Calculated properties

Ac₂C₂I [C2/c, No. 15] | optB86b-vdW | magnetization M 0.00 μ_B/atom
BaBe₁₃ [Fm3̄c, No. 226] | DFT-PBEsol | mean atomic volume 10.4 Å³ per atom
TiAl₃C₃ [P6₃/mmc, No. 194], wavelength: 633, thickness: 10 | DFT-r2SCAN | reflectance difference between polarizations at 633 nm 0 points
ZnBe₂S₃ [Fdd2, No. 43] | derived from AMSET without the carriers' screening of phonons (r2SCAN's bands fitted to HSE06's, with spin-orbit coupling), and from the phonons' Boltzmann equation (r2SCAN+rVV10) | maximum n-type thermoelectric figure of merit at 600 K (κL scaled from 300 K) 0.072
Ba₂Sr₃Pd (001) surface [Cmcm, No. 63] | DFT-PBEsol | vacuum work function 2.37 eV
betaII-lithium iron silicate | r2SCAN+U (remark: without LO-TO splitting) | maximum zone-center phonon frequency (no LO-TO splitting) 926 cm⁻¹
RaSb₂O₆ [Cmcm, No. 63] | DFT-HSE06 | computed minimum direct band gap 3.15 eV | computed band gap with SOC 3.16 eV
Cu₅Sn [C2/m, No. 12] | DFT-r2SCAN | ρ_calc 9.20 g/cm3 | energy relative to the most stable decomposition products 48 meV atom⁻¹ | cohesive energy 3.73 eV/atom | density of states at the Fermi energy 0.28 per eV per atom